Calculated properties

| formula | symmetry | system | method | remark | result |
|---|---|---|---|---|---|
| ordered Mg0.25Hg0.25Zn0.5S | #121 | S-site Se, substituted fraction x = 1/16 | optB88-vdW | doubtful: it includes the strain energy of another functional's geometry | energy of substitution 0.47 eV |
| HfGeO4(100) slab | #141 | thickness t = 10.0 Å | DFT-r2SCAN | - | calculated minimum direct band gap 4.002 eV |